Simulation summary

the Pr-Pd-Be compound PrPd3Be2 in P6/mmm was studied in r²SCAN (remark: 4f moments left out), where its net spin moment equals 0.00 μ_B/atom. bismuth selenoiodide (BiSeI) in Pnma was studied in rev-vdW-DF2, where its net spin moment equals 0.00 μ_B/atom. ordered Sc0.125Ga0.875N in Cm was studied in r²SCAN, where its net spin moment equals 0.00 μ_B/atom. Co3Ni2Ga4Ge2 in Immm was studied in r²SCAN, where its net spin moment equals 0.00 μ_B/atom. copper vanadium telluride (Cu3VTe4) in P3m1 was studied in r²SCAN+rVV10, where its net spin moment equals 0.00 μ_B/atom. the lithium scandium hafnium nitride Li4ScHf2N5 in P21/c was studied in r²SCAN, where its net spin moment equals 0.00 μ_B/atom. Ta4Au4C3 in R-3m was studied in r²SCAN, where its net spin moment equals 0.00 μ_B/atom. Within r²SCAN+rVV10, CdMgSb2Sr3Te2 in P2/m is found to have a net spin moment of 0.00 μ_B/atom. Within r²SCAN, the rubidium tantalum vanadium oxide Rb6Ta5V5O28 in Cm is found to have a net spin moment of 0.00 μ_B/atom. ordered ZnSn0.5Ge0.5As2 in I-4 was studied in r²SCAN, where its net spin moment equals 0.00 μ_B/atom. Ge3O9SiSr in P321 was studied in HSE, where its net spin moment equals 0.00 μ_B/atom. Within r²SCAN+rVV10, SrCd2As2 in P63/mmc is found to have a net spin moment of 0.00 μ_B/atom. Within r²SCAN, B2CTiV in R-3m is found to have a net spin moment of 0.00 μ_B/atom. BaSrAl2Si2N6 in Pmc21 was studied in HSE, where its net spin moment equals 0.00 μ_B/atom. Within r²SCAN, the rhenium boride Re3B in P6322 is found to have a net spin moment of 0.00 μ_B/atom. Within r²SCAN, the Ho-Ni-In compound HoNi4In in F-43m (remark: 4f moments left out) is found to have a net spin moment of 0.00 μ_B/atom. Within r²SCAN, the Hf-Ta-Hg compound Hf2Ta13Hg3 in Cmm2 is found to have a net spin moment of 0.00 μ_B/atom. Within r²SCAN+rVV10, W10Se19 in Imm2 is found to have a net spin moment of 0.00 μ_B/atom. Within r²SCAN+U, Fe7O16Si4Zn in Pc is found to have a net spin moment of 0.00 μ_B/atom. the iron gallium oxide FeGa3O6 in P21/m was studied in r²SCAN+U, where its net spin moment equals 0.00 μ_B/atom. Within r²SCAN, Ge2MnO6 in Pbcn is found to have a net spin moment of 0.00 μ_B/atom. the titanium molybdenum carbide TiMoC2 in P63/mmc was studied in r²SCAN, where its net spin moment equals 0.00 μ_B/atom. Within r²SCANh, the cadmium gallium phosphide Cd7GaP16 in P1 is found to have a net spin moment of 0.00 μ_B/atom. Within r²SCAN, the Er-Ga compound ErGa in Cmcm (remark: 4f moments left out) is found to have a net spin moment of 0.11 μ_B/atom.